Simulation summary

HSE06 gives InGa3As4 (#215) a calculated smallest direct gap of 0.921 eV. In the lab, In0.25Ga0.75As (alloy, F-43m) shows a band gap of 1.18 eV (film, strained on GaAs, optical measurement).